Formula  Space group  Case  Theory  Remark  Result
GaAlN2  P3m1  -2.4% biaxial strain in the (10-10) plane, other dimensions held  DFT-PBE  -  mean distance to the nearest neighbour 1.893 Å; shortest distance from Al to its first shell of neighbours 1.875 Å; longest distance from Al to its first shell of neighbours 1.900 Å
omega-molybdenum  -  -  DFT-PBE  doubtful: it includes the strain energy of another functional's geometry  energy relative to the bcc structure 409.2 meV/atom
ordered Ge0.25Si0.75  R3m  at p = 2 GPa  Tersoff (force field)  -  lowest optical phonon at the zone centre (negative if imaginary) 143.9 cm⁻¹
Rb2PbCdCl6  P4/mmm  at 1.5 GPa  DFT-PBEsol  -  volume 30 Å³ per atom
YSc2N3  P-3m1  uniaxial [0001] strain of +1%  PET-OMat-S+D3(BJ) (machine-learned potential)  -  lowest optical phonon at the zone centre (negative if imaginary) 148.3 cm⁻¹
KLaAu4O8  I-4  biaxial ε_∥ = -1%, (001) plane  DFT-PBEsol  -  energy relative to the unstrained cell 1.449 meV/atom; mean in-plane stress, positive in tension -1.456 GPa
2H-silicon carbide  P63mc  uniaxial [11-20] strain of -0.5%  SevenNet-l3i5 (machine-learned potential)  -  lowest optical phonon at the zone centre (negative if imaginary) 236.0 cm⁻¹
ordered Mg0.25Zn0.75O  P3m1  biaxial ε_∥ = +2.4%, (0001) plane  r²SCAN+D3(BJ)-ATM  -  energy relative to the unstrained cell 8.496 meV/atom; mean in-plane stress, positive in tension 4.698 GPa
ordered K0.5Na0.5TaS3  P4/mmm  -  PET-OMat-S (machine-learned potential)  -  volume 23 Å³ per atom
Ag5CuIn2  Pmm2  -  MACE-MPA-0 (machine-learned potential)  -  volume 18 Å³ per atom
MoSiC2  P3m1  biaxial ε_∥ = +0.75%, (0001) plane  DFT-PBE  -  volume 12 Å³ per atom
CoFe2Ni  Cmmm  -  PET-OMat-S (machine-learned potential)  -  bulk modulus 154 GPa